First-principles data

[PET-OMat-S (machine-learned potential)] rhombohedral Ta5TiGe3 (R3, rhombohedral): maximum zone-centre phonon frequency ω_max of the modelled cell = 267.7 cm-1
[PET-OMat-S (machine-learned potential)] tetragonal AuPtTi(101) slab (P4/nmm, tetragonal), 9.3 Å film: E_surf = 1.87 J/m²